Calculated properties

* Sn<sub>3</sub>Ge<sub>13</sub> (Cm, no. 8), In<sub>Sn</sub> center (site 1 of 3), 1 out of 6: GGA-PBEsol substitution energy E<sub>sub</sub> 0.37 eV
* BiInRh (F-43m, no. 216), Ir<sub>Rh</sub> center, 1 out of 8: PET-OMat-S (machine-learned potential) substitution energy E<sub>sub</sub> 0.52 eV
* β-dibarium titanate, Bi<sub>Ba</sub> center (8-fold site), 1 out of 8: HSE06 substitution energy E<sub>sub</sub> 5.84 eV
* HgAg<sub>2</sub>Se<sub>2</sub> (P-1, no. 2), Au<sub>Ag</sub> center, 1 out of 14: r²SCAN+SOC (remark: doubtful: it includes the strain energy of another functional's geometry) substitution energy E<sub>sub</sub> 0.03 eV
* Ta<sub>2</sub>TiSi<sub>2</sub> (P4/mbm, no. 127), Ge<sub>Si</sub> center, 1 out of 12: r²SCAN substitution energy E<sub>sub</sub> 0.66 eV
* ZnYCsTe<sub>3</sub> (Cmcm, no. 63), Bi<sub>Y</sub> center, 1 out of 6: r²SCAN substitution energy E<sub>sub</sub> 3.86 eV
* NiCo<sub>4</sub>Nb (F-43m, no. 216), Hf<sub>Nb</sub> center, 1 out of 4: r²SCAN substitution energy E<sub>sub</sub> -0.71 eV
* Mo<sub>13</sub>Ti<sub>3</sub> (Amm2, no. 38), Nb<sub>Mo</sub> center (site 6 of 7), 1 out of 26: r²SCAN+D3(BJ)-ATM substitution energy E<sub>sub</sub> 0.02 eV